DFT results

- In-Ga-O in the amorphous phase (In:Ga at. ratio 1:5), O atom (neighbours Ga at 1.87 Å (which has 4 O), Ga at 1.88 Å (4 O), Ga at 1.97 Å (4 O); 1.99 Å from the defect) at an O vacancy (charge +2; the missing O was bonded to 1 In and 2 Ga; nearest metals Ga at 2.1 Å, Ga at 2.3 Å, In at 2.4 Å, Ga at 3.1 Å and Ga at 3.2 Å), broadening = 1 eV, energy calibrated to expt. ZnO peak: r2SCAN with a full core hole (remark: not checked against measurements; a learned potential made the glass; includes a lasting rearrangement of the glass) peak cross-section of the O K-edge absorption (1st of 2 peaks) 1.53 Mb, peak cross-section of the O K-edge absorption (2nd of 2 peaks) 0.82 Mb
- surface reaction *HCl → *Cl + *H on the Ir(111) surface already carrying 7.8 chlorine atoms per nm², slab area 1.03 × 10⁻¹⁴ cm² per cell: rev-vdW-DF2 (remark: the search may have missed a lower arrangement of the layer) Cl-H distance in the transition state (breaking bond) 1.47 Å, magnitude of the transition state's imaginary frequency (rigid slab) 490 cm-1, net Bader charge on the adsorbate in the transition state -0.02 e, zero-point correction to the forward barrier -0.09 eV
- In-Ga-O in the amorphous phase (In:Ga at. ratio 3:1), O atom (bonded to 3 In; 1.73 Å from the defect) at interstitial H (charge +1; as a hydroxyl; nearest metals Ga at 2.4 Å, In at 2.6 Å, In at 2.7 Å, In at 2.9 Å and In at 3.1 Å): r²SCAN (remark: not checked against measurements; a learned potential made the glass; without the cell's charged background, about 0.2 eV higher per unit of positive charge; with the core hole its sign may differ) initial-state O 1s binding-energy shift (relative to its element's mean in the defect-free film) -0.01 eV, initial-state O 1s binding-energy shift (relative to the same atom without the defect) 0.29 eV
- gas-phase abstraction pathway from NbF₅ + GeH₃ to NbF₄ + GeH₃F: transition-state theory with Eckart tunneling on ωB97M-V//ωB97X-D3(BJ) (remark: not checked against measurements) log10 of the reaction probability per collision (100 °C, high-pressure limit) -6.5, log10 of the reaction probability per collision (200 °C, high-pressure limit) -6.0, log10 of the reaction probability per collision (300 °C, high-pressure limit) -5.6, log10 of the reaction probability per collision (400 °C, high-pressure limit) -5.4
- the reaction SiH3CH3* → CH3* + SiH3* on Ni/Si-terminated NiSi(111) precovered with 1.9 (Cp) per nm², 1.54 nm² cell: r2SCAN+rVV10//rev-vdW-DF2 (remark: the same calculation in rev-vdW-DF2 missed its lab check on clean surfaces' barriers; the clean surface was searched harder than the layer; only an estimate, as no saddle converged; the clean surface's cell may differ in width; it binds differently on the clean surface) energy of the transition state less that on the clean surface, both relative to the gas -0.40 eV
- Cu (Fm3̄m), cleavage along a (100) plane doped with Rh at Cu sites, 1 Rh per 4 primitive in-plane unit cells (planar density 3.92 × 10¹⁴ cm⁻²), electrically neutral cell, fracture plane between layers 1.79 Å apart, Rh inside the crystal before fracture: r²SCAN (remark: estimated from the stress that remains) expansion normal to the sheet 0.08 Å
- a 4-layer stack of WSi2N4 in AbBcBbA CaAbAaC AbBcBbA BcCaCcB stacking, sites lettered from the bottom, anions in capitals: HSE06 on r2SCAN+rVV10 geometries (remark: not checked against measurements) valence band maximum relative to the vacuum above (at Γ) -5.274 eV, share of the valence band maximum on layer 1 from the bottom 6 %, share of the valence band maximum on layer 2 from the bottom 87 %, share of the valence band maximum on layer 3 from the bottom 7 %, share of the valence band maximum on layer 4 from the bottom 0.00 %, conduction band minimum relative to the vacuum above (at K) -2.825 eV
- In-Zn-O in the amorphous phase (In:Zn at. ratio 1:5), Zn atom (bonded to 4 O; 3.77 Å from the defect) at an O vacancy (charge +2; the missing O was bonded to 2 In and 2 Zn; nearest metals In at 2.4 Å, In at 2.5 Å, Zn at 2.6 Å, Zn at 2.6 Å and Zn at 3.4 Å): r²SCAN (remark: such values missed their lab check; a learned potential made the glass) quadrupole coupling C_Q of ⁶⁷Zn 15.6 MHz, field-gradient asymmetry η 0.34
- Zn₇MgSe₈ (F4̄3m), C substitutional on Mg, ordered alloy: r²SCAN Bader charge of the C atom (defect charge +2) -0.41 e, Bader charge of the C atom (defect charge +1) -0.43 e, Bader charge of the C atom (defect charge 0) -0.15 e
- a-SiO₂ carrying 2.1 trimethylsilyloxy groups and 2.1 OH per square nanometre, F atom (bonded to Hf; one of 4 alike) of intact adsorbed HfF4, areal coverage of 0.69 per square nanometer: r2SCAN ΔSCF on r2SCAN+rVV10 geometries (remark: its lab check passed, but had no case like this; one small patch, and a learned potential made the glass; the surface is metastable, as it has a lower form) core-level F 1s binding energy (from the vacuum level of the adsorbate-free surface, calibrated to one measured line) 689.59 eV
- amorphous In-Zn oxide (In:Zn = 2:1), In atom (bonded to 4 O and 1 H; to 5 O without the defect; 1.92 Å from the defect) at an O vacancy holding one H (charge -1; as H on metal; the missing O was bonded to 2 In and 2 Zn; nearest metals Zn at 1.8 Å, In at 1.8 Å, Zn at 2.3 Å, In at 2.3 Å and Zn at 3.3 Å): LAK on r2SCAN geometries (remark: such values missed their lab check, which had only other elements; a learned potential made the glass; the structure isn't a minimum in HSE06; it may ionize in a larger cell; metals trap two of the electrons, and in HSE06 such forms are almost never as stable as charge +1) quadrupole coupling C_Q of ¹¹⁵In 260 MHz
- clean Rh(111), band of the skeletal bend at N bonded to two C and two Rh (mixed with the rock of CH3 bonded to N; symmetric Rh-N stretch of N bonded to two C and two Rh; one mode per cell) at the reacting site after the step SiMe3(NMe2) → SiMe3* + NMe2*, computational cell 1.0 nm² in area: r2SCAN+rVV10 (remark: such values missed their lab check in r2SCAN+rVV10; the product may have lower forms) harmonic wavenumber 525 cm-1, harmonic wavenumber with D in place of H 447 cm-1
- Ga-Zn-O in the amorphous phase (Ga:Zn at. ratio 1:5), O atom (bonded to 1 Ga and 2 Zn; 3.79 Å from the defect) at interstitial H (charge -1; as a hydroxyl; nearest metals Ga at 2.2 Å, Ga at 2.5 Å, Zn at 2.6 Å, Zn at 2.6 Å and Zn at 2.9 Å): r²SCAN (remark: not checked against measurements; a learned potential made the glass; it may ionize in a larger cell; metals trap two of the electrons, and in HSE06 such forms are almost never as stable as charge +1; without the cell's charged background, about 0.2 eV higher per unit of positive charge; with the core hole its sign may differ) initial-state O 1s binding-energy shift (relative to its element's mean in the defect-free film) -0.24 eV, initial-state O 1s binding-energy shift (relative to the same atom without the defect) 0.06 eV
- wurtzite CdSe (P63mc), Re on Cd's site: r2SCAN+rVV10 with HSE06 band edges (remark: a charge may not be stable) highest stable charge 3 e
- Al₂Cu (I4/mcm), random distribution of Mo on the Al sublattice, mean over directions with stationary atoms, defect-to-lattice-site ratio 11.9:100, or 18% of the aluminum positions: PBEsol + Kubo-Greenwood (remark: a cell changed shape, which a film might not allow) residual resistivity 132 μΩ cm, residual resistivity per defect concentration 11 μΩ cm per % of sites
- a-In–Ga–Zn–O with cation ratio In:Ga:Zn = 1:3:2, metal with the most spin at an O vacancy holding one H (charge 0; with one electron trapped on metals): r²SCAN (remark: not checked against measurements; a learned potential made the glass; this method's Ga and In couplings were 30 to 70% too small in two measured radicals; the isotropic part lacks core polarization; such forms are almost never the stable ones) isotropic ¹¹⁵In hyperfine coupling (mean over 4 sites where that is In) 4585 MHz, isotropic ¹¹⁵In hyperfine coupling (lowest of 4 sites where that is In) 2694 MHz, isotropic ¹¹⁵In hyperfine coupling (highest of 4 sites where that is In) 6440 MHz, scatter (1σ) of the isotropic ¹¹⁵In hyperfine coupling (over 4 sites where that is In) 1530 MHz